Computed values

According to PBE, the (110) surface of B2 ScRu (9.1 Å thick) has a density of states within about 0.2 eV of the Fermi level of 0.987 states/eV per atom.
At the PBE level, the (100) surface of WGeSi in I4mm (4.9 Å thick) shows a surface energy of 2.06 J/m².
At the HSE06@PBE level, the (010) surface of SnSiO4 in Cmmm (6.5 Å thick) shows a calculated band gap of 3.15 eV.
According to r2SCAN, an Ag-for-Na substitution (AgNa) in Na2Ta4O11 in R-3c (1/4 substitution) has a substitution energy of 3.41 eV.
At the PBE level, neutral As on the In site (AsIn) (3-fold site) in In2Ga4N3As3 in P3m1 (36 atoms per supercell) shows a density of states within about 0.4 eV of the Fermi level of 0.173 states/eV per atom.
According to HSE06@PBE, an atomically thin sheet of PbSnI6 in R3 (1 ML) has an ionization potential of 6.67 eV.
According to MS2, HfTiN in Cmmm has a density of states within about 0.4 eV of the Fermi level of 0.468 states/eV per atom.
At the r2SCAN level, the (001) surface of CaI2 in Pnnm (6.8 Å thick) shows a mean distance to the nearest neighbour of 3.040 Å, a distance between the film's outermost nuclei of 4.764 Å and a shortest distance between two atoms of 3.029 Å.
According to r2SCAN, the (110) surface of CoNiGeSi in Pmm2 (8.9 Å thick) has a surface energy of 1.09 J/m².
At the MACE-MPA-0 (machine-learned potential) level, a neutral Mg vacancy (VMg) in Mg2HgZnO4 in Amm2 (32-atom supercell, referenced to the pure elements) shows a defect formation energy of 6.42 eV.
According to PBEsol, YCo4Ni in Cmmm has a mean distance from Co to its 6 nearest neighbours of 2.379 Å.
According to WC, the (111) surface of AuSn2 in Fm-3m (15.4 Å film) (remark: doubtful) has a density of states within about 0.2 eV of the Fermi level of 0.549 states/eV per atom.
According to HSE06@PBE, the (11-20) surface of Ge3Si in R3m (H-terminated 6.0 Å slab) has an ionization potential of 4.97 eV.
At the PBE+D3(BJ) level, an atomically thin sheet of BiSbTe3 in P2/m (2L) shows an electron affinity of 4.32 eV.
According to MACE-MPA-0 (machine-learned potential), the (100) surface of Mg3H2Cl4 in I4/mmm (14.6 Å thick) has a surface energy of 0.08 J/m².
According to MACE-MPA-0 (machine-learned potential), TaVN2 in P-6m2 has an energy of formation of -0.95 eV per atom.
At the MS2 level, the (110) surface of LiAgCl2 in P4/mmm (10.7 Å film) (remark: doubtful: it includes the strain energy of another functional's geometry) shows a surface energy of 0.10 J/m².
At the r2SCAN level, the (110) surface of AgPbSn in Fmmm (9.9 Å thick) (remark: doubtful: it includes the strain energy of another functional's geometry) shows a surface energy of 0.49 J/m².
At the PET-MAD-S 1.6 (machine-learned potential) level, the (010) surface of HfPtSi2 in Pmc2_1 (13.6 Å thick) shows a surface energy of 2.99 J/m².
According to PBEsol, HfTi3N4 in Pm-3m has a density of states within about 0.4 eV of the Fermi level of 0.400 states/eV per atom.
According to PBEsol, a Co-for-Ni substitution (CoNi) in NiSi3P4 in I-42m (1/4 substitution) has a calculated widest gap near the Fermi level of 0.206 eV and a calculated gap between filled and empty levels of 0.000 eV.
According to PBEsol, a Pb-for-Al substitution (PbAl) (site 2 of 3) in GaAl3O6 in R3 (1/12 substitution) has a substitution energy of 8.15 eV.
According to PBEsol, HfTiGe2 in Amm2 has a lowest optical phonon at the zone centre (negative if imaginary) of 41.29 cm⁻¹.
According to LAK, neutral In on the Ga site (InGa) (site 1 of 2) in Ga2AlInO6 in R3 (40-atom supercell, referenced to the pure elements) (remark: doubtful: it includes the strain energy of another functional's geometry) has a defect formation energy of 1.32 eV.
According to vdW-DF-C09, NbSn3S8 in P-3m1 has an elastic constant C44 of 14.73 GPa and a Poisson's ratio (Hill average) of 0.268.
According to PBEsol, InCu3O2 in R-3m has a lattice constant a of 5.733 Å and a lattice constant c of 9.730 Å.
According to PBE, the (100) surface of CoNi2Si6 in I4/mmm (3.8 Å thick) has a surface energy of 1.40 J/m².
At the PBE level, a Mo-for-Ta substitution (MoTa) (site 3 of 3) in Ta5NbC6 in P2/m (1/10 substitution) shows a lattice constant a of 5.476 Å, a lattice constant b of 3.162 Å, a lattice constant c of 7.746 Å, a mean distance from the doped site to its 6 nearest neighbours of 2.242 Å and a change in volume per atom of -0.539 %.
At the SevenNet-l3i5 (machine-learned potential) level, Cd4SnSiO8 in P2/m shows an energy of formation of -1.45 eV per atom.
According to PBE, NbMo5 in P2/m has a lowest optical phonon at the zone centre (negative if imaginary) of 136.7 cm⁻¹.
According to PBE, an Ag-for-Cd substitution (AgCd) in alpha-CdSO4 (1/4 substitution) (remark: doubtful) has a net spin moment of the cell of 0.333 μB and a largest spin moment on one atom of 0.144 μB.
At the HSE06@PBE level, an atomically thin sheet of Hf3Zr2S10 in C2/m (1 ML) shows a calculated smallest direct gap of 2.249 eV.